Calculated properties

| formula | space group | theory | result | measured |
|---|---|---|---|---|
| trigonal MnS₂ | P-3m1 | r²SCAN+rVV10 | formation energy -0.80 eV per atom | MnS2 (Pa-3): formation enthalpy -224 kJ/mol (298 K) |
| tetragonal Y₅P₄ | I4/m | hybrid DFT (HSE06) | net magnetic moment 0.00 μB per atom | - |